Computed values

crystal & symmetry & case & functional & d_min(Bi–S), q = +1 [Å] & magnitude of the Bi displacement from its lattice site for defect charge +1 [Å] & d_min(Bi–S), q = 0 [Å] & magnitude of the Bi displacement from its lattice site for defect charge 0 [Å] & d_min(Bi–S), q = -1 [Å] & magnitude of the Bi displacement from its lattice site for defect charge -1 [Å] \\
\hline
S3 Se1 Zn4 & #215 & Bi_Zn defect, an ordered alloy & HSE06 & 2.67 & 0.13 & 2.66 & 0.63 & 2.69 & 0.74 \\